DFT results

r²SCAN ΔSCF gives Pt incorporated on the Ti sublattice (Pt_Ti) in rutile titania (charge -2, atom: Pt with 6 O at 2.02 to 2.05 Å, part of the defect) (remark: such values missed their lab check, which had only other elements; the ground state's spin is unsure) a Pt 4f initial-state CLS vs. Pt_Ti (q = 0) of -1.22 eV.